crystal, symmetry, functional, formation enthalpy [eV per atom]
CdInAlTe4, I-4, r2SCAN+rVV10, -0.5
Bi2CsSc3Te2, R-3m, r2SCAN+rVV10, -1.2
MgRh2Zn, Fm-3m, r²SCAN, -0.5
I2PSc2, P-3m1, DFT-LDA, -1.5